{"formula": "Hf-Ru-Rh compound Hf₅RuRh₄", "case": "(110) surface slab, about 9 Å thick", "xc": "hybrid DFT (HSE06)", "theoretical E_gap [eV]": 0.00}
{"formula": "Si₄GeSn₃", "sg": "Amm2", "case": "neutral missing Ge atom, 32-atom cell, from the pure elements", "xc": "DFT-LDA", "remark": "doubtful: it includes the strain energy of another functional's geometry", "E_form [eV]": 1.77}
{"formula": "Ca-Mg-Ag compound Ca₃Mg₂Ag", "sg": "C2/m", "case": "neutral H interstitial, 36-atom cell", "xc": "DFT (PBEsol)", "density of states within about 0.4 eV of the Fermi energy [states/eV per atom]": 0.740}
{"formula": "La-Ni-Sn compound La₂Ni₂Sn", "sg": "P4/mbm", "case": "(100) surface plane, 3.7 Å film", "xc": "DFT (PBEsol)", "work function Φ [eV]": 2.44}
{"formula": "Sr-Ag compound Sr₂Ag", "sg": "C2/m", "case": "K substitutional on Sr (3-fold site), 1 in 24", "xc": "BEEF-vdW", "remark": "doubtful: it includes the strain energy of another functional's geometry", "substitution energy E_sub [eV]": 0.54}
{"formula": "Ag-Cu-Sn compound Ag₂CuSn₂", "sg": "Fmmm", "xc": "r²SCAN+D3(BJ)", "density of states within about 0.4 eV of the Fermi energy [states/eV per atom]": 0.333}
{"formula": "Mg-Pd-Ga-Al compound Mg₃PdGa₂Al₃", "sg": "P-62m", "case": "(10-10) surface plane, 11.9 Å film", "xc": "DFT (r2SCAN)", "surface energy γ [J/m^2]": 1.04}
{"formula": "Ca-Ag compound Ca₅Ag", "sg": "P4/mmm", "case": "(110) surface plane, 10.6 Å film", "xc": "HISS", "remark": "doubtful", "density of states within about 0.2 eV of the Fermi energy [states/eV per atom]": 0.915}
{"formula": "PbSe2", "sg": "I4/mcm", "case": "Ge substituting for Se, 1 in 16", "xc": "AM05", "substitution energy E_sub [eV]": 1.22}
{"formula": "TiNiP (titanium nickel phosphide)", "sg": "Pnma", "case": "Pt substitutional on Ni, 1 in 8", "xc": "AM05", "density of states within about 0.4 eV of the Fermi energy [states/eV per atom]": 0.668}
{"formula": "Ca₆SiGeO₂", "sg": "Fm-3m", "xc": "DFT (PBEsol)", "Hill-averaged shear modulus G_H [GPa]": 53.61, "Young's modulus (Voigt–Reuss–Hill average) [GPa]": 125.9, "highest Gamma-point phonon wavenumber of the calculated cell [1/cm]": 392.2, "ν_VRH": 0.174, "speed of sound (longitudinal, polycrystalline) [km s⁻¹]": 6.682, "isotropic aggregate V_S [km s⁻¹]": 4.198}
{"formula": "MnS₂O₆F₂ (manganese(II) fluorosulfate)", "sg": "P-3", "case": "neutral missing S atom, 33-atom cell", "xc": "DFT (r2SCAN)", "remark": "doubtful", "net spin magnetization integrated over the cell [Bohr magnetons]": 9}
{"formula": "Cs2LiFeCl6", "case": "(110) film, about 14 Å thick, with Br for the outermost Cl", "xc": "HISS", "highest spin magnetic moment among all atomic sites [Bohr magnetons]": 4.237}
{"formula": "Mg-La-Cu compound MgLaCu", "sg": "P-62m", "xc": "DFT (r2SCAN)", "density of states within about 0.2 eV of the Fermi energy [states/eV per atom]": 0.834}
{"formula": "YbRu2Ge2", "sg": "I4/mmm", "case": "(100) surface, 10.5 Å film", "xc": "r²SCAN+SOC", "remark": "doubtful: the average over energy may be far from the value at the Fermi level itself, and can even change the other way", "density of states within about 0.2 eV of the Fermi energy [states/eV per atom]": 2.757}
{"formula": "PdAuIn", "sg": "R-3m", "case": "(11-20) surface, 4.4 Å film", "xc": "rev-vdW-DF2", "density of states within about 0.2 eV of the Fermi energy [states/eV per atom]": 0.558}
{"formula": "In₄Au₄Te₃Se₅", "sg": "P1", "xc": "LAK", "remark": "doubtful: it includes the strain energy of another functional's geometry", "ΔE_f [eV per atom]": -0.50}
{"formula": "Y₆PSe₃S₂", "sg": "C2/m", "case": "(010) surface plane, 17.7 Å film", "xc": "hybrid DFT (HSE06)", "remark": "doubtful: it includes the strain energy of another functional's geometry", "surface energy γ [J/m^2]": 0.98}
{"formula": "HfTi₂NbN₄ (hafnium titanium niobium nitride)", "sg": "Cmmm", "xc": "r²SCAN+SOC", "density of states within about 0.4 eV of the Fermi energy [states/eV per atom]": 0.409}
{"formula": "Au-Cu-Sn compound AuCu₄Sn", "sg": "F-43m", "case": "neutral antisite Au on the Sn sublattice, 24-atom cell", "xc": "DFT (r2SCAN)", "density of states within about 0.4 eV of the Fermi energy [states/eV per atom]": 0.338}
{"formula": "Ca-Ag-Al compound Ca₂AgAl₇", "sg": "C222", "case": "Cd substitutional on Al (site 4 of 5), 1 in 21", "xc": "DFT (PBEsol)", "density of states within about 0.4 eV of the Fermi energy [states/eV per atom]": 0.290}
{"formula": "Pt-Ni-Cu compound PtNi₂Cu₃", "sg": "P3m1", "case": "(11-20) surface plane, 5.2 Å film", "xc": "HISS", "remark": "doubtful", "work function Φ [eV]": 4.41}
{"formula": "CdMgSSe", "sg": "Pmc2₁", "case": "(010) surface plane, 7.2 Å film", "xc": "r²SCAN+D4", "theoretical E_gap [eV]": 2.47}
{"formula": "MgZnSiO4", "sg": "P2/m", "xc": "DFT (r2SCAN)", "volume [Å3/atom]": 9.0}
{"formula": "Y₃Fe₇Si₂ (yttrium iron silicide)", "sg": "C2/m", "case": "neutral missing Y atom (16-fold site), 36-atom cell", "xc": "DFT (PBEsol)", "density of states within about 0.4 eV of the Fermi energy [states/eV per atom]": 0.908, "spin polarisation near the Fermi level [%]": -27.36, "net spin magnetization integrated over the cell [Bohr magnetons]": 31.6, "highest spin magnetic moment among all atomic sites [Bohr magnetons]": 1.935}
{"formula": "Ti-Pd-Zn compound Ti₄Pd₅Zn", "sg": "P4/mmm", "case": "Li substitutional on Pd (site 3 of 3), 1 in 20", "xc": "DFT (PBEsol)", "density of states within about 0.4 eV of the Fermi energy [states/eV per atom]": 0.976}
{"formula": "VNiSi", "sg": "Pnma", "case": "(010) surface, 3.5 Å film", "xc": "hybrid DFT (HSE06)", "density of states within about 0.2 eV of the Fermi energy [states/eV per atom]": 0.281, "spin polarisation near the Fermi level [%]": 23.52, "highest spin magnetic moment among all atomic sites [Bohr magnetons]": 1.845}
{"formula": "Ir-Cu-Au-Zn compound Ir₄CuAuZn₆", "sg": "C2/m", "xc": "HISS", "density of states within about 0.4 eV of the Fermi energy [states/eV per atom]": 0.152, "highest Gamma-point phonon wavenumber of the calculated cell [1/cm]": 254.9}
{"formula": "In3GaAs3Sb", "sg": "Pmm2", "case": "Ge substituting for As (next to 2 Ga and 2 In), 1 in 12", "xc": "BEEF-vdW", "theoretical E_gap (HOMO-LUMO) [eV]": 0.000}
{"formula": "Lu₅Ge₃O", "sg": "P6₃/mcm", "case": "neutral missing Ge atom, 36-atom cell", "xc": "DFT (r2SCAN)", "average outward relaxation of the first-neighbor shell around the defect [angstrom]": -0.008, "maximum host-atom displacement [angstrom]": 0.110}
{"formula": "GeSi₃C₃Sn", "sg": "P3m1", "case": "P substitutional on Si (site 2 of 6), 5.56% P", "xc": "SCAN+rVV10", "density of states within about 0.4 eV of the Fermi energy [states/eV per atom]": 0.121}
{"formula": "Ti-Pd-Au compound TiPdAu₂", "sg": "Pmmn", "case": "(100) surface plane, 7.0 Å film", "xc": "PET-OMat-S (machine-learned potential)", "surface energy γ [J/m^2]": 1.25}